Computed values

With rev-vdW-DF2, we obtain for the reaction TiBr* + H* → Ti* + HBr* on Al-terminated Al3Ti(110) (remark: the saddle is mainly another motion than the bond's breaking) a length of the breaking Ti-Br bond in the transition state of 4.52 Å, a length of the forming Br-H bond in the transition state of 1.47 Å, an imaginary frequency of the transition state (magnitude, rigid slab) of 102 cm-1, a Q_ads^TS (Bader, net) of 0.50 e and an E_ZPE(TS) − E_ZPE(IS) of -0.04 eV. Calculations on the reaction TiBr4* → TiBr3* + Br* on Si/Ti-terminated C54-TiSi2(131) (axes a < b < c) with rev-vdW-DF2 (remark: it probably has a faster way to split) yield a length of the breaking Ti-Br bond in the transition state of 3.66 Å, an imaginary frequency of the transition state (magnitude, rigid slab) of 25 cm-1, a Q_ads^TS (Bader, net) of -0.76 e and an E_ZPE(TS) − E_ZPE(IS) of 0.00 eV. Calculations on the reaction TiBr4* + AlCl2* → AlBrCl2* + TiBr3* on Al-terminated γ-TiAl(110) with rev-vdW-DF2 yield a length of the breaking Ti-Br bond in the transition state of 3.09 Å, a length of the forming Br-Al bond in the transition state of 2.61 Å, an imaginary frequency of the transition state (magnitude, rigid slab) of 36 cm-1, a Q_ads^TS (Bader, net) of -2.25 e and an E_ZPE(TS) − E_ZPE(IS) of -0.01 eV.